{"compound": "product complex of the gas-phase abstraction Ru(C2H5)Cp(CO)2 + O → Ru(CH3CH)Cp(CO)2 + OH", "system": "multiplicity = 3", "method": "PBE0-D3(BJ)//ωB97X-D3(BJ)", "remark": "not checked against measurements", "enthalpy relative to the separated reactants at 298 K [kJ/mol]": -66.5}
{"compound": "gas-phase ligand exchange Ti(N(CH3)2)2Cl2 + BH3 → TiH(N(CH3)2)Cl2 + BH2N(CH3)2", "method": "ωB97X-D3(BJ)", "reaction entropy change ΔS at 298 K and a pressure of 1 bar [J/(mol K)]": 18.4, "change in zero-point energy on reaction [kJ/mol]": 8.4}
{"compound": "fully OH-capped 4H-SiC(0001) surface, one OH per topmost Si", "system": "ordered monolayer of the aminosilane C15H36N2Si (O-H* + R-SiMe2(NMe2) → O-SiMe2R* + HNMe2, R = 11-aminoundecyl), molecules packed at 2.04 per nm², 1 to a cell", "method": "r2SCAN+rVV10 on rev-vdW-DF2 geometries", "remark": "this kind of calculation missed its lab check; on the hexagonally stacked one of this polytype's two terraces; such changes were mostly too negative; the uncoated slab has two close forms, which differ in work function", "WF shift vs. uncoated substrate (flat-band vacuum-level step) [eV]": -0.20}
{"compound": "bare Re(0001)", "system": "surface Re atom (bonded to 9 Re, and to Si of the adsorbate; level with the adsorbate-free surface's top heavy atom; one of 2 alike) beside the adsorbed product of the step SiMe3(NMe2) → SiMe3* + NMe2*, coverage 0.95 per nm²", "method": "r2SCAN ΔSCF on r2SCAN+rVV10 geometries", "remark": "its lab check passed, but had no case like this; the product may have lower forms", "Re 4f7/2 core-level binding energy (CLBE, Fermi-level reference, aligned to one measured peak) [eV]": 40.31, "Re 4f7/2 binding energy shift relative to the substrate peak [eV]": -0.13, "Re 4f7/2 XPS shift due to initial-state effects, measured from the substrate's own peak [eV]": -0.10, "final-state (screening) contribution to the Re 4f7/2 binding energy shift from the substrate line [eV]": -0.03}
{"compound": "a shorted capacitor of wurtzite AlN (0001) between Ag(001) electrodes", "system": "8 cation planes thick, fcc Ag strained to fit the film, abrupt single-domain model", "method": "r2SCAN+rVV10", "remark": "not checked against measurements; the electrode is strained by up to 7.0%; an electrode reconstructed", "fraction of the bulk out-of-plane polarization retained at the center of the film [%]": 97}
{"compound": "P-4m2 phase of InAlP2 in which cadmium substitutes for 12.5% of the aluminum atoms (1.4×10²¹ dopants per cm³)", "system": "neutral dopants arranged periodically in an ordered alloy, fixed undoped r2SCAN cell, without spin-orbit interaction", "method": "TASK on r2SCAN geometries", "remark": "not checked against measurements", "Fermi energy measured down from the top of the valence band in the dopant-free host with as many holes and a uniform neutralizing background [eV]": 0.303}
{"compound": "cubic BN", "space_group": "F-43m", "system": "nitrogen on the boron site at the undissociated screw dislocation, b = 1/2⟨110⟩, line direction ⟨110⟩, lowest-energy core structure found, one defect per 10.2 Å of line", "method": "r²SCAN", "remark": "this method missed its lab check in Si", "segregation energy to the dislocation with E_F at VBM + 1.66 eV, sign chosen so that positive means attraction [eV]": 3.79, "segregation energy to the dislocation with E_F at VBM + 3.68 eV, sign chosen so that positive means attraction [eV]": 6.06}
{"compound": "diffusion of the pair of substitutional Ta and a vacancy on Si sites along the (112)[1-10] symmetric tilt grain boundary in C11b WSi2", "method": "PBEsol", "remark": "not checked against measurements; may depend on the cell's width", "diffusion barrier along [1-10] [eV]": 3.23, "lowest-direction migration energy relative to bulk [eV]": 1.82, "migration barrier in the easiest direction minus the bulk's, plus the segregation energy [eV]": -1.02}
{"compound": "AlN (aluminum nitride)", "system": "N–N complex (N_i–N_i), charge +2, Cs symmetry, atom: one of the defect's two N, with 2 N and 1 Al as neighbours", "method": "r²SCAN", "Einstein frequency along the stiffest axis (all other atoms fixed) [cm-1]": 1186, "second-highest vibrational wavenumber from the single-atom partial Hessian (all other atoms frozen) [cm-1]": 1036, "lowest principal Einstein frequency of the atom with the rest of the lattice held fixed [cm-1]": 441}
{"compound": "wurtzite GaN", "space_group": "P63mc", "system": "P on N's site next to interstitial Ga, net spin 0 μB at charge +3 and 1 μB at charge +2, in a metastable form at charge +3", "method": "r²SCAN", "remark": "one charge is never the lowest (negative U); this method missed its lab check", "(3+/2+) CTL above the VBM [eV]": 1.26, "(3+/2+) CTL below the CBM [eV]": 1.10}
{"compound": "tetragonal TiAlN2 (titanium aluminum nitride)", "space_group": "I41/amd", "system": "I bound to the Al vacancy, I next to 6 N and 1 Ti, one Ti atom moved from its own site to a site of Al, including the vacancy's formation, I taken from HI with release of H2, removed Al referred to the pure element", "method": "RPBE on rescaled r2SCAN geometries", "remark": "not checked against measurements", "heat of solution without zero-point correction [eV]": 10.67, "energy of dissolution (r2SCAN ZPVE included) [eV]": 10.70}
{"compound": "amorphous oxide of In and Zn in the atomic ratio 1:5", "system": "Zn atom (bonded to 3 O; to 4 O without the defect; 3.76 Å from the defect) at an O vacancy holding two H (charge +2; as one H on metal and a hydroxyl; the missing O was bonded to 4 Zn; nearest metals Zn at 1.7 Å, Zn at 2.0 Å, Zn at 2.2 Å, Zn at 2.6 Å and In at 3.1 Å)", "method": "HSE06 on r2SCAN geometries", "remark": "such values missed their lab check; a learned potential made the glass; includes a lasting rearrangement of the glass", "⁶⁷Zn quadrupole coupling C_Q (eQV_zz/h) [MHz]": 50.0}